DFT results

SnHCl2⁺ formation from gas-phase SnHCl3 (e⁻ + SnHCl3 → SnHCl2⁺ + Cl + 2e⁻) by CCSD(T)//ωB97X-D3(BJ) (remark: not checked against measurements) -> minimum energy thermochemically required for the reaction at 0 K 11.97 eV
gas-phase ion-pair formation e⁻ + OiPr → iPr⁺ + O⁻ + e⁻, parent molecule: isopropoxyl radical by ωB97M-V//ωB97X-D3(BJ) (remark: not checked against measurements) -> minimum energy thermochemically required for the reaction at 0 K 9.74 eV